First-principles data

Be19B2C9 (space group P63mc) by PBEsol → formation energy -0.21 eV/atom
BaCrHfO6 (space group No. 2) by r²SCAN → formation energy -2.91 eV/atom
Se5W (space group No. 160) by r²SCAN+rVV10 → formation energy -0.12 eV/atom
C5Co5GeLa6 (space group No. 2) by r²SCAN → formation energy -0.23 eV/atom
ClP4S24Sc3Si2Zr3 (space group No. 1) by r²SCAN → formation energy -1.13 eV/atom
LuOsTe4Tm4 (space group No. 2) by r²SCAN+rVV10 → formation energy -1.28 eV/atom
NiPd5Te (space group No. 123) by r²SCAN → formation energy -0.13 eV/atom
BGaS3 (space group No. 167) by r²SCAN → formation energy -0.46 eV/atom